Calculated properties

HSE run on GeSb₂STe₃, two-dimensional structure (remark: doubtful) finished: valence band maximum below the vacuum level = 5.22 eV
HSEsol run on platinum(IV) sulfide, two-dimensional structure, lattice fixed to that of PtSe₂ finished: valence band maximum below the vacuum level = 6.81 eV
HSE run on GeSb2SeTe3, sheet, +1% uniaxial strain along a shortest lattice vector, other dimensions held (remark: doubtful: the step to a band edge, which was taken from another method's bands, may not hold here) finished: valence band maximum below the vacuum level = 5.28 eV
PBE+D4 run on Ga2SeS, sheet (remark: doubtful) finished: valence band maximum below the vacuum level = 6.08 eV
GGA-PBEsol run on HfSSe, two-dimensional structure finished: valence band maximum below the vacuum level = 5.70 eV
r²SCAN run on HfTeS₂, two-dimensional structure finished: valence band maximum below the vacuum level = 4.94 eV
HSE06@PBE run on SnSSe, two-dimensional structure, -1.2% uniaxial strain along the shortest lattice vector (remark: doubtful) finished: valence band maximum below the vacuum level = 6.78 eV
DFT-LDA run on SnGeSeTe, sheet (remark: doubtful) finished: valence band maximum below the vacuum level = 4.18 eV